First-principles data

| Formula | Symmetry | Case | Theory | Remark | Result |
|---|---|---|---|---|---|
| Sc5CSe4 | I4/m | S substituting for Se, 1 in 12 | DFT-r2SCAN | - | a 8.429 Å; c 5.310 Å; mean dopant–neighbour distance over the 6 closest atoms 2.683 Å; volume change per atom -0.864 % |
| ZnAu₃Y₃Mg₂ | Amm2, no. 38 | (010) surface plane, 6.5 Å film | DFT-r2SCAN | - | average distance from each atom to its closest neighbor 2.793 Å; film thickness (nucleus to nucleus) 4.802 Å; shortest nearest-neighbor distance 2.712 Å |
| Sn₂Ge₅Si₅ | P4̄m2, no. 115 | - | AM05 | - | theoretical widest gap in the density of states around EF 0.215 eV; theoretical E_gap (HOMO-LUMO) 0.215 eV |
| Ga₃PtSr | Cmcm, no. 63 | (100) surface plane, 6.3 Å film | r2SCAN+SOC | doubtful: it includes the strain energy of another functional's geometry | surface energy γ 1.15 J/m2 |
| AlRhIrMg | F4̄3m, no. 216 | - | HSE12s | - | density of states N(E) averaged over approximately EF ± 0.2 eV 0.210 states/eV per atom; average Fermi velocity 11.51 10⁵ m/s |
| ThNAt | P4/nmm | sheet, 2 layers | MS0 | - | theoretical electronic band gap 2.87 eV |
| SnLi₂S₃ | C2/c, no. 15 | neutral V_Sn (site 2 of 2), 24-atom cell | DFT-PBEsol | doubtful: the moment doesn't fit the electron count, so bands are partly filled on this k-mesh | net spin magnetisation per cell 0.522 Bohr magnetons; highest spin moment of any atom 0.069 Bohr magnetons |
| Bi₂LaLi₂Na | C2/m, no. 12 | neutral V_Na, 24-atom cell | DFT-r2SCAN | - | mean radial displacement of the defect's first coordination shell (positive outward) -0.083 Å; maximum host-atom displacement 0.237 Å |
| Al₃Zn₂ | P3̄m1, no. 164 | (112̄0) surface plane, 9.8 Å film | DFT-PBEsol | - | vacuum work function 4.23 eV |
| SnIr₂U₂ | P4/mbm, no. 127 | (100) surface plane, 11.4 Å film | BEEF-vdW | - | vacuum work function 3.45 eV |
| MoNbTaP₃ | Amm2, no. 38 | (010) surface plane, 9.8 Å film | DFT-HSE06 | doubtful: the cells may differ in a second way, such as a distortion that only some of them made, so their differences needn't come from the stated change | vacuum work function 4.26 eV |
| InScLaMg | F4̄3m, no. 216 | neutral Sc_La, 32-atom cell | HSE12 | - | density of states N(E) averaged over approximately EF ± 0.4 eV 0.531 states/eV per atom |